formula	case	method	remark	ionisation energy (polarization's positive face) [eV]	ionisation energy (polarization's negative face) [eV]	electron affinity (polarization's positive face) [eV]	electron affinity (polarization's negative face) [eV]	computed band gap (counting any surface states) [eV]
a free-standing (011) film of 4 cation layers cut from polar orthorhombic (Pca21) HfO2	polar axis c, with 1 × (F⁻ added on the positive face and O replaced by F on the negative face) per 37 Å² cell	one-shot HSE06 on r2SCAN+rVV10 orbitals and geometries	not checked against measurements; the k-mesh can miss a band edge	9.08	7.19	3.34	1.45	5.74